CCSD(T)//ωB97X-D3(BJ) gives the gas-phase dissociation TaCl2(NMe2) → TaCl(NMe2) + Cl (remark: not checked against measurements; a ground state's spin is unsure) a 0 K bond dissociation energy of 4.81 eV.